Computed values

Crystal; Theory; Remark; Ec − EF at the interface [eV]; EF − Ev at the interface [eV]
Y3Au2 contact to BAs (001); r²SCAN with HSE06 band edges; this method failed its lab check; 1.07; 0.69